Compound; System; Method; Remark; Relative enthalpy at 298 K (vs. separated reactants) [kJ mol⁻¹]
the reactant complex of the gas-phase ligand exchange Al(C2H5)2(CH3) + Zn(C2H5)2 → Al(C2H5)3 + Zn(C2H5)(CH3); singlet; r2SCAN-D4//ωB97X-D3(BJ); not checked against measurements; -49.6
product complex of the gas-phase protolysis RhCp(CO)2 + CH3CH2OH → Rh(CH3CH2O)(CO)2 + CpH; singlet; PW6B95-D3(BJ)//ωB97X-D3(BJ); not checked against measurements; 80.6
an intermediate of the gas-phase ligand exchange InH(CH3)2 + BH3 → InH2(CH3) + BH2CH3; singlet, with both the old and the new bonds; PBE0-D3(BJ)//ωB97X-D3(BJ); not checked against measurements; -128.2
the product complex of the gas-phase ligand exchange Rh(acac)(cod) + AlCl3 → Rh(cod)Cl + Al(acac)Cl2; "singlet; acac: acetylacetonate, cod: 1,5-cyclooctadiene"; r2SCAN-D4//ωB97X-D3(BJ); not checked against measurements; -189.6
the reactant complex of the gas-phase protolysis HfI4 + (CH3)3CNH2 → Hf((CH3)3CNH)I3 + HI; singlet; r2SCAN-D4//ωB97X-D3(BJ); not checked against measurements; -73.9
the product complex of the gas-phase ligand exchange TaCl5 + Ga(CH3)3 → Ta(CH3)Cl4 + Ga(CH3)2Cl; singlet; PW6B95-D3(BJ)//ωB97X-D3(BJ); not checked against measurements; -84.8
reactant complex of the gas-phase protolysis Si(CH3)3(N(CH3)2) + CH3C(O)OH → Si(CH3)2(N(CH3)2)(OC(CH3)(O)) + CH4; singlet; r2SCAN-D4//ωB97X-D3(BJ); not checked against measurements; -49.2
intermediate of the gas-phase ligand exchange YCp3 + Al(CH3)3 → Y(CH3)Cp2 + Al(CH3)2Cp; singlet, with both the old and the new bonds; PBE0-D3(BJ)//ωB97X-D3(BJ); not checked against measurements; -33.3
product complex of the gas-phase protolysis NiCp2 + HBr → NiCpBr + CpH; triplet; PBE0-D3(BJ)//ωB97X-D3(BJ); not checked against measurements; -43.4
intermediate of the gas-phase ligand exchange Cu(iPr-amd) + Al(N(CH3)2)3 → Cu(N(CH3)2) + Al(N(CH3)2)2(iPr-amd); "singlet, with both the old and the new bonds; iPr-amd: N,N'-diisopropylacetamidinate"; ωB97M-V//ωB97X-D3(BJ); not checked against measurements; -253.5
initial complex formed between Nb(OH)2Cl3 and H2O in the gas phase before protolytic cleavage to Nb(OH)3Cl2 and HCl; singlet; ωB97M-V//ωB97X-D3(BJ); not checked against measurements; -68.3
HfCl4·HN(CH3)2 adduct preceding gas-phase protolysis to Hf(N(CH3)2)Cl3 and HCl; singlet; PW6B95-D3(BJ)//ωB97X-D3(BJ); not checked against measurements; -105.5
initial complex formed between Ga(C2H5)2F and HF in the gas phase before protolytic cleavage to Ga(C2H5)F2 and C2H6; singlet; r2SCAN-D4//ωB97X-D3(BJ); not checked against measurements; -57.9
the reactant complex of the gas-phase ligand exchange WH(O)Cl3 + BH3 → WH2(O)Cl2 + BH2Cl; singlet; r2SCAN-D4//ωB97X-D3(BJ); not checked against measurements; -94.7
reactant complex of the gas-phase abstraction Ir(acac)(CO)2 + O → Ir(CH3C(O)CHC(CH2)O)(CO)2 + OH; "triplet; acac: acetylacetonate"; r2SCAN-D4//ωB97X-D3(BJ); not checked against measurements; -127.1
intermediate in the gas-phase exchange of ligands between ReF6 and BH3 to give ReHF5 and BH2F; doublet, with both the old and the new bonds; PBE0-D3(BJ)//ωB97X-D3(BJ); "not checked against measurements; strong spin-orbit coupling is left out"; -60.6